TiZr3P2S4 [Pm] was studied in r2SCAN+D3(BJ), where its density of states within about 0.2 eV of the Fermi level equals 0.430 states/eV per atom.
AgLi5 [P-62m] was studied in HISS+SOC, where its density of states within about 0.2 eV of the Fermi level equals 0.342 states/eV per atom.
Within rev-vdW-DF2, Ta2Cs2TeSSe4 [P1] (fixed Cs2V2TeSSe4 cell) is found to have a density of states within about 0.2 eV of the Fermi level of 0.275 states/eV per atom.
Within rSCAN, Pt5InP [P4/mmm] (on the lattice of Pt5AlP) is found to have a density of states within about 0.2 eV of the Fermi level of 0.150 states/eV per atom.
Within DFT-HSE06, PdTiSi [P6_3mc] is found to have a density of states within about 0.2 eV of the Fermi level of 0.266 states/eV per atom, a shear modulus (Hill average) of 73.21 GPa, a Young's modulus (Hill average) of 191.1 GPa, an elastic constant C11 of 297.1 GPa, an elastic constant C12 of 154.2 GPa and an elastic constant C13 of 105.5 GPa.
Within DFT-r2SCAN, NiNbHfSi3 [Amm2] is found to have a density of states within about 0.2 eV of the Fermi level of 0.466 states/eV per atom.
Ir7Ta [Fm-3m] was studied in DFT (LDA), where its density of states within about 0.2 eV of the Fermi level equals 0.802 states/eV per atom.
Within DFT (LDA), Pt2SSeTe2 [R3m] is found to have a density of states within about 0.2 eV of the Fermi level of 0.672 states/eV per atom.
In4BP5 [R3m] was studied in AM05, where its density of states within about 0.2 eV of the Fermi level equals 0.035 states/eV per atom.
Within DFT (LDA), CuO [P4_2/mmc] (-2.4% [001] uniaxial strain) is found to have a density of states within about 0.2 eV of the Fermi level of 0.531 states/eV per atom, a mean Fermi velocity of 3.150 10⁵ m/s, an energy relative to the unstrained cell of 4.682 meV/atom and a uniaxial stress, positive in tension of -5.983 GPa.
Within optPBE-vdW, Mo2Si [I4/mcm] is found to have a density of states within about 0.2 eV of the Fermi level of 0.823 states/eV per atom.
NbVC2 [R-3m] was studied in AM05, where its density of states within about 0.2 eV of the Fermi level equals 0.427 states/eV per atom and its mean Fermi velocity equals 4.923 10⁵ m/s.
Within HSE06+D3(BJ), Hf6TeSe3 [Amm2] (+0.5% equibiaxial strain in (001)) is found to have a density of states within about 0.2 eV of the Fermi level of 0.275 states/eV per atom, an energy relative to the unstrained cell of 0.957 meV/atom and a mean in-plane stress, positive in tension of 1.446 GPa.
Within DFT-PBEsol, AgMoZr2 [P4/mmm] is found to have a density of states within about 0.2 eV of the Fermi level of 0.844 states/eV per atom, a mean Fermi velocity of 3.802 10⁵ m/s, a shear modulus (Hill average) of 34.64 GPa, a Young's modulus (Hill average) of 95.64 GPa, an elastic constant C11 of 211.1 GPa and an elastic constant C12 of 113.5 GPa.
Within PBEsol+SOC, CuRh2Nb [P4/mmm] is found to have a density of states within about 0.2 eV of the Fermi level of 0.243 states/eV per atom and a mean Fermi velocity of 4.831 10⁵ m/s.
La2Gd2ON3 [Pm] was studied in DFT-PBEsol, where its density of states within about 0.2 eV of the Fermi level equals 0.208 states/eV per atom, its spin polarisation near the Fermi level equals -14.77 % and its largest spin moment on one atom equals 6.892 μB.
BaSrMg4 [Imm2] (on the lattice of BaSrAl4) was studied in DFT-PBEsol, where its density of states within about 0.2 eV of the Fermi level equals 0.770 states/eV per atom, its Drude plasma energy (mean over directions) equals 3.276 eV and its resistivity times mean free path, ρλ (mean over directions) equals 19.52 10⁻¹⁶ Ω m².
Within DFT-r2SCAN, SnCoMn2 [F-43m] is found to have a density of states within about 0.2 eV of the Fermi level of 0.227 states/eV per atom and a mean Fermi velocity of 7.611 10⁵ m/s.
Within DFT-PBEsol, In5Sr [P6/mmm] ([11-20]–[0001] shear strain: +2.25%) is found to have a density of states within about 0.2 eV of the Fermi level of 0.485 states/eV per atom, an energy relative to the unstrained cell of 0.735 meV/atom and a shear stress of 0.394 GPa.
Ni2TaSi2 [I4/mmm] (fixed HfNi2Si2 cell) was studied in BLYP, where its density of states within about 0.2 eV of the Fermi level equals 0.536 states/eV per atom.
Within DFT-r2SCAN, BaZnGaSi2 [I-4m2] is found to have a density of states within about 0.2 eV of the Fermi level of 0.189 states/eV per atom, a Drude plasma energy (mean over directions) of 4.497 eV, a Drude plasma energy (in the basal plane) of 5.250 eV, a Drude plasma energy (along c) of 2.356 eV, a resistivity times mean free path, ρλ (mean over directions) of 24.03 10⁻¹⁶ Ω m² and a resistivity times mean free path, ρλ (in the basal plane) of 18.14 10⁻¹⁶ Ω m².
Al5IrTi2 [C222] was studied in TM, where its density of states within about 0.2 eV of the Fermi level equals 0.509 states/eV per atom.
TiHf3P4 [P3m1] was studied in DFT-HSE06, where its density of states within about 0.2 eV of the Fermi level equals 0.204 states/eV per atom, its shear modulus (Hill average) equals 94.36 GPa, its Young's modulus (Hill average) equals 234.9 GPa, its elastic constant C11 equals 236.0 GPa, its elastic constant C12 equals 102.8 GPa and its elastic constant C13 equals 106.1 GPa.
Within DFT-HSE06, Cu4AuZr [F-43m] (+1.6% equibiaxial strain in (111)) is found to have a density of states within about 0.2 eV of the Fermi level of 0.416 states/eV per atom, an energy relative to the unstrained cell of 5.946 meV/atom and a mean in-plane stress, positive in tension of 4.070 GPa.